{"formula": "transition state of the gas-phase silylation Ni(tmeda)Cl2 + SiH4 → Ni(tmeda)(SiH3)Cl + HCl", "case": "triplet path; tmeda: tetramethylethylenediamine", "xc": "ωB97X-D3(BJ)", "unsigned imaginary frequency ν_i [cm-1]": 78, "net charge of the first reactant fragment from Hirshfeld population analysis [e]": 0.13, "net spin population on the first reactant fragment": 1.88}